Computed values

According to GGA-PBE, PdAuSn₈ (C222, No. 21) has a DOS near E_F (about ±0.2 eV) of 0.384 states/eV per atom.